r2SCAN-D4/SMD//B3LYP-D4 gives Si–Si bond rupture on H₂O attack in aqueous medium (silicon represented by the cluster Si(SiH<sub>3</sub>)(OH)<sub>2</sub>–SiH<sub>3</sub>) (direct pathway with no adduct intermediate, in pure water, 2 extra water molecules treated explicitly) (remark: this method missed its lab check; the change with temperature is unreliable; a lower path may exist) a log10 of the pseudo-first-order Eyring rate constant per bond in s⁻¹ at 80 °C in pure water of -1.6 and a log10 of the pseudo-first-order Eyring rate constant per bond in s⁻¹ at 160 °C in pure water of -0.4.
optB88-vdW on rev-vdW-DF2 geometries gives an ordered monolayer of the phosphonic acid C10H6F17O3P (R-PO(OH)2 → RPO3H* + H*, R = 1H,1H,2H,2H-perfluorodecyl, H* on a surface anion) on pristine MgO(100) (remark: not checked against measurements; a small difference, which magnifies errors) a ΔE per added molecule (2.84 → 3.25 molecules/nm², ΔE < 0 favorable) of -5.4 eV.
HISS predicts that N on O's site with added H near the interface of amorphous Al2O3 on amorphous InGa3Zn2O8 (2.5 Å into the amorphous InGa3Zn2O8 from interface 1) (remark: one site in one model; includes a wider rearrangement of the stack; not checked against measurements) has an energy required to remove the H atom to a free neutral atom at fixed defect charge 0 of 4.63 eV and a binding energy with respect to atomic H (positive = exothermic binding) at E<sub>F</sub> = E<sub>C</sub> of amorphous InGa<sub>3</sub>Zn<sub>2</sub>O<sub>8</sub> of 3.11 eV.
rev-vdW-DF2 predicts that CHC* → C2* + H* on the Mo/Si-terminated (110) surface of tetragonal MoSi<sub>2</sub> has a C–H distance in the transition state, breaking bond of 1.63 angstrom, a magnitude of the TS imaginary frequency with the slab atoms held fixed of 1027 cm-1, a Bader charge on the adsorbate in the transition state (net) of -1.83 e and a zero-point energy correction to the forward activation energy of -0.15 eV.
r2SCAN+rVV10//rev-vdW-DF2 gives the decomposition of *IrH(PF<sub>3</sub>)<sub>4</sub> to *IrH(PF<sub>3</sub>)<sub>3</sub> and *PF<sub>3</sub> on CO-modified Ir(111) (CO coverage 5.6 nm⁻²) (surface cell area 1.61 nm²) (remark: the same calculation in rev-vdW-DF2 missed its lab check on clean surfaces' barriers; an adsorbed state may be short-lived; no saddle was found on the path) a barrier along the proposed path, relative to the adsorbed reactant of 0.40 eV.
RPBE on r2SCAN geometries gives chromium diffusing interstitially in HfB<sub>2</sub> [P6/mmm, No. 191] (remark: not checked against measurements; may not be converged with the cell's size) a solution energy at the highest saddle point, relative to bulk Cr of 11.35 eV.
HSE06 hybrid DFT gives an O vacancy near the interface of amorphous HfO2 on amorphous Al2O3 (0.9 Å into the amorphous HfO2 from interface 1, at a site bonded to 1 Al + 2 Hf) (remark: one site in one model; a metastable level; a nearby site is lower; a lower state of another sort isn't counted; this method missed its lab check) a (+1/0) charge transition level above the a-HfO<sub>2</sub> VBM of 3.15 eV, a trap level (+1/0) below E<sub>C</sub> of a-HfO<sub>2</sub> of 2.40 eV, a (+1/0) charge transition level above the a-Al<sub>2</sub>O<sub>3</sub> VBM of 3.31 eV and a trap level (+1/0) below E<sub>C</sub> of a-Al<sub>2</sub>O<sub>3</sub> of 2.13 eV.
DFT (PBEsol) gives interfacial F at coincident Ir(111)/w-AlN(000-1) (N-terminated) (0.77 nm² of interface per solute atom, surface cell ratio 4:3, relative rotation 30°, residual AlN strain 1% / 1%) (remark: the same calculation in r2SCAN missed its lab check; an idealized interface, with no sites tried inside the AlN; a lower, rearranged form isn't counted; a lower, rearranged form on a fracture surface isn't counted; the fracture surfaces are metastable) a Δ(2γ_int) per solute atom in the Rice-Wang model, solute on the Ir fracture surface (negative = embrittling) of -1.66 eV.
DFT (PBEsol) predicts that the band of the bend of OH bonded to Hf and Si (the lower in wavenumber of 2 such; one mode per cell) at the reacting site before the step Hf-O-H* + ZnEt2 → Hf-O-ZnEt* + C2H6 (earlier: HfCl4 binds at O-H and loses Cl as HCl, then H2O replaces the grafted group's Cl with OH, releasing HCl (three times)) on alpha-cristobalite SiO<sub>2</sub> (101) surface carrying 4.9 × 10¹⁴ single silanols/cm² (cell area 1.6 nm²) (remark: not checked against measurements; less sure, as it couples to atoms that were held) has an infrared intensity per cell for polarization perpendicular to the surface of 24 km/mol.
HSE06 hybrid DFT gives C at an interstitial site near the interface between (0001)-oriented 4H-SiC and its Al<sub>2</sub>O<sub>3</sub> overlayer (depth 3.1 Å in the amorphous Al<sub>2</sub>O<sub>3</sub> from interface 1 with the Si-face (0001) 4H-SiC, bonds to 1 Al and 2 O when charged +2, to 4 Al when charged -4) (remark: one site in one model; a metastable level; includes a wider rearrangement of the stack; the defect moves or rebonds away from this site; its depth differs with its charge; this method missed its lab check; includes rebonding) a Franck–Condon level for -3 → -2 above the valence band top of 4H-SiC of -0.06 eV, a Franck-Condon relaxation energy in charge state -2 after the vertical transition from -3 of 1.36 eV and a mass-weighted displacement ΔQ between charge states -2 and -3 of 7.2 amu^½ Å.
HSE06 ΔSCF on HSE06+D3(BJ) geometries gives an S atom (bonded to 3 W at 2.36 to 2.38 Å; 3.2 Å from the defect's centre; 1.4 Å into the monolayer WS2 from the other interface) at an S vacancy (charge -1; spin moment 1 μB; 1.5 Å into the monolayer WS2 from the interface) in a stack of a-HfO<sub>2</sub>-coated WS<sub>2</sub> monolayer (remark: atoms' shifts narrowly missed their lab check; one small model of the interface; the mean of any spin-split line) a ΔBE S 2p vs. the mean reference line in pristine monolayer WS<sub>2</sub> of -0.65 eV.
RPBE on r2SCAN geometries predicts that the recoil ejection of GeCl from the surface of Si<sub>0.5</sub>Ge<sub>0.5</sub>(100)-(2 × 1) with singly H-capped dimer atoms and 6.5 × 10¹⁴ cm⁻² of H replaced by Cl (collective outward-normal kick to GeCl, 2 Ge-Ge and 1 Ge-Si surface bonds, Ge 2.05 Å below the highest atom, 1.22 nm² cell, 0 K) (remark: not checked against measurements) has an E<sub>removal</sub> (neutral GeCl to infinite separation, unrelaxed) of 4.05 eV.